Simulation summary

| Compound | Space group | Case | Functional | Remark | Surface energy γ [J/m^2] |
|---|---|---|---|---|---|
| BaAg2HgF6 | Cmmm | (041) facet | r2SCAN meta-GGA | perhaps lowered by a distortion | 0.21 |
| CuAl2O4 | Fd-3m | (100) facet | r2SCAN meta-GGA | may be polar | 1.47 |
| Ca5Zn3 | I4/mcm | (102) facet | r2SCAN meta-GGA | - | 0.60 |
| InGaO2 | R32 | (10-11) facet | r2SCAN meta-GGA | - | 0.53 |
| BaWTeO5F2 | P21/c | (012) surface | r2SCAN meta-GGA | - | 0.52 |
| beta1-Mg3In | - | (20-25) facet | r2SCAN+rVV10 | - | 0.72 |
| weberite-type Ag2Te2O7 | - | (010) facet | r2SCAN meta-GGA | - | 0.91 |
| HgBeTe2 | I-42d | (001) facet | r2SCAN+rVV10 | - | 0.49 |
| TiBe8Sn7As12P4 | P1 | (101) facet | r2SCAN meta-GGA | may be polar | 0.95 |
| SrLaNi8B2 | P6/mmm | (11-23) facet, nonmagnetic calculation | DFT-LDA | - | 2.04 |
| NiGe2 | Cmce | (311) facet, nonmagnetic calculation | RPBE | - | 0.64 |
| C4S6 | P2_1/c | (110) facet | r2SCAN+rVV10 | - | 0.22 |